Simulation summary

| Formula | Symmetry | Functional | Result |
|---|---|---|---|
| NiSiTe | Pca2$_1$ | DFT-r2SCAN | d$_{NN}$(Ni–Si) 2.35 angstrom; d$_{NN}$(Ni–Te) 2.56 angstrom |
| Ba$_2$SnTaO$_6$ | I4/m | DFT-r2SCAN | d$_{NN}$(Ta–O) 1.99 angstrom; d$_{NN}$(Sn–O) 2.23 angstrom; d$_{NN}$(Ba–O) 2.82 angstrom |
| Mn$_6$AlGe | P4/mmm | DFT-r2SCAN | d$_{NN}$(Mn–Al) 2.67 angstrom; nearest-neighbour spacing d(Mn–Mn) 2.67 angstrom; d$_{NN}$(Mn–Ge) 2.68 angstrom |
| MgCdO2 | I-42d | DFT-r2SCAN | d$_{NN}$(Mg–O) 1.97 angstrom; d$_{NN}$(Cd–O) 2.20 angstrom |
| C15H13ClN2O2 | Cc | r2SCAN+rVV10 | d$_{NN}$(C–Cl) 1.74 angstrom |
| Ti$_{12}$NiGa$_3$ | Pmmm | DFT-r2SCAN | nearest-neighbour spacing d(Ti–Ti) 2.41 angstrom; d$_{NN}$(Ti–Ni) 2.73 angstrom; d$_{NN}$(Ti–Ga) 2.81 angstrom |
| ZrTi$_2$NiPd$_3$As$_4$ | Pm | DFT-r2SCAN | d$_{NN}$(Ni–As) 2.42 angstrom; d$_{NN}$(Pd–As) 2.43 angstrom; d$_{NN}$(Ti–As) 2.49 angstrom; d$_{NN}$(Zr–As) 2.70 angstrom |
| La$_6$As$_3$P$_2$O | C2/m | r2SCAN+rVV10 | d$_{NN}$(La–O) 2.81 angstrom; d$_{NN}$(La–P) 2.92 angstrom; d$_{NN}$(La–As) 3.00 angstrom |
| Sc$_4$Pt$_7$Ga$_6$ | Im$\bar{3}$m | DFT-r2SCAN | d$_{NN}$(Pt–Ga) 2.56 angstrom; d$_{NN}$(Sc–Pt) 2.91 angstrom |
| rhombohedral NaLi2IrCl6 | R3 | DFT-r2SCAN | d$_{NN}$(Ir–Cl) 2.35 angstrom; d$_{NN}$(Li–Cl) 2.48 angstrom; d$_{NN}$(Na–Cl) 2.69 angstrom |
| PbYF$_7$ | P2$_1$ | DFT-r2SCAN | d$_{NN}$(Pb–F) 2.05 angstrom; d$_{NN}$(Y–F) 2.17 angstrom |
| Pd$_8$Au$_2$As | P4/mmm | DFT-r2SCAN | d$_{NN}$(Pd–As) 2.48 angstrom; d$_{NN}$(Pd–Au) 2.80 angstrom; nearest-neighbour spacing d(Pd–Pd) 2.82 angstrom |
| Dy$_2$OS$_2$ | Pnma | DFT-r2SCAN | d$_{NN}$(Dy–O) 2.21 angstrom; d$_{NN}$(Dy–S) 2.70 angstrom |
| FeGeS | P2$_1$/c | DFT-r2SCAN | d$_{NN}$(Fe–S) 2.21 angstrom; d$_{NN}$(Fe–Ge) 2.32 angstrom |
| FeCo$_2$SnN | P4/mmm | DFT-r2SCAN | d$_{NN}$(Co–N) 1.92 angstrom; d$_{NN}$(Fe–N) 1.94 angstrom; d$_{NN}$(Fe–Sn) 2.72 angstrom |
| EuBrCl | Pnma | r2SCAN+rVV10 | d$_{NN}$(Eu–Cl) 2.92 angstrom; d$_{NN}$(Eu–Br) 3.23 angstrom |
| Co$_2$Rh$_4$Pt$_3$ | C2/m | DFT-r2SCAN | d$_{NN}$(Co–Pt) 2.59 angstrom; d$_{NN}$(Co–Rh) 2.61 angstrom; d$_{NN}$(Rh–Pt) 2.66 angstrom |
| Ti$_3$Se$_2$S$_4$ | P3m1 | r2SCAN+rVV10 | d$_{NN}$(Ti–S) 2.40 angstrom; d$_{NN}$(Ti–Se) 2.55 angstrom |
| Ni$_2$Se$_3$ | P$\bar{3}$1c | DFT-r2SCAN | d$_{NN}$(Ni–Se) 2.40 angstrom |
| Mg$_8$RhGe$_2$ | C2/m | DFT-r2SCAN | d$_{NN}$(Mg–Rh) 2.68 angstrom; d$_{NN}$(Mg–Ge) 2.75 angstrom |
| Tl$_2$Ba$_2$O$_5$ | Pnma | DFT-r2SCAN | d$_{NN}$(Tl–O) 2.07 angstrom; d$_{NN}$(Ba–O) 2.65 angstrom |
| Zn$_2$SnCl$_6$ | C2/c | r2SCAN+rVV10 | d$_{NN}$(Zn–Cl) 2.26 angstrom; d$_{NN}$(Sn–Cl) 2.61 angstrom |
| TbMo$_2$SbO$_9$ | C2/c | DFT-r2SCAN | d$_{NN}$(Mo–O) 1.74 angstrom; d$_{NN}$(Sb–O) 1.99 angstrom; d$_{NN}$(Tb–O) 2.31 angstrom |
| C$_4$H$_6$O$_2$N$_2$ | Pc | r2SCAN+rVV10 | d$_{NN}$(H–O) 1.00 angstrom; d$_{NN}$(H–N) 1.02 angstrom; d$_{NN}$(C–H) 1.09 angstrom; d$_{NN}$(C–N) 1.15 angstrom; d$_{NN}$(C–O) 1.24 angstrom |
| Na$_2$CaRuO$_4$ | Imma | DFT-r2SCAN | d$_{NN}$(Ru–O) 1.98 angstrom; d$_{NN}$(Ca–O) 2.29 angstrom; d$_{NN}$(Na–O) 2.30 angstrom |
| Cd3Ga2Cl8 | C2/m | r2SCAN+rVV10 | d$_{NN}$(Cd–Cl) 2.61 angstrom; d$_{NN}$(Ga–Cl) 2.72 angstrom |
| Sc$_2$RuAg | P4/mmm | DFT-r2SCAN | d$_{NN}$(Sc–Ru) 2.76 angstrom; d$_{NN}$(Sc–Ag) 2.99 angstrom |
| Zr$_2$NiCu$_3$Al$_2$ | P3m1 | DFT-r2SCAN | d$_{NN}$(Ni–Al) 2.48 angstrom; d$_{NN}$(Cu–Al) 2.50 angstrom; d$_{NN}$(Zr–Ni) 2.60 angstrom; d$_{NN}$(Zr–Cu) 2.64 angstrom |
| CaAu$_2$Zn$_2$Ga | P$\bar{3}$m1 | DFT-r2SCAN | d$_{NN}$(Au–Zn) 2.55 angstrom; d$_{NN}$(Zn–Ga) 2.90 angstrom; d$_{NN}$(Ca–Au) 3.21 angstrom |
| SrCaPt$_2$Ga$_4$ | Amm2 | DFT-r2SCAN | d$_{NN}$(Pt–Ga) 2.57 angstrom; d$_{NN}$(Ca–Pt) 2.99 angstrom; d$_{NN}$(Sr–Pt) 2.99 angstrom |
| Ti$_2$CP | P6$_3$/mmc | DFT-r2SCAN | d$_{NN}$(Ti–C) 2.18 angstrom; d$_{NN}$(Ti–P) 2.50 angstrom |
| YNi$_5$Ge$_2$ | Immm | DFT-r2SCAN | d$_{NN}$(Ni–Ge) 2.29 angstrom; d$_{NN}$(Y–Ge) 2.93 angstrom |